Within BEEF-vdW, Li2YBiTe4 (P2/m) is found to have a calculated smallest valence-to-conduction band gap at the same k-point of 1.459 eV.